YScTaNbO8 [P2], [001] axis strained uniaxially by -2.4% | DFT (r2SCAN) | volume: 12.1 Å³ per atom
LiAlS2 [P3m1] | DFT-PBEsol | CBM effective mass: 0.26 m_e
In4SbAs2P [P-42m], -1% biaxial strain in the (110) plane | DFT-PBEsol | strain energy: 1.872 meV/atom | avg. in-plane stress (+ = tension): -1.024 GPa
SrLaCuO4 [Fmm2] | DFT (r2SCAN) | D(E) averaged from about 0.4 eV below to about 0.4 eV above EF: 0.250 states/eV per atom
BaCd [Pm-3m] | DFT (LDA) | D(E) averaged from about 0.2 eV below to about 0.2 eV above EF: 0.751 states/eV per atom | average electron speed at the Fermi level: 5.958 10⁵ m/s
Li2Co3SbO8 [R-3m] | DFT (r2SCAN) | largest atomic spin magnetic moment: 0.000 μB
KYS2 [R-3m], +1.5% uniaxial strain along [11-20], other dimensions held | WC | strain energy: 1.710 meV/atom | uniaxial normal stress (compression negative): 1.427 GPa
Cs2PbGeI6 [P4/mmm] | DFT-PBE | calculated E_gap: 0.83 eV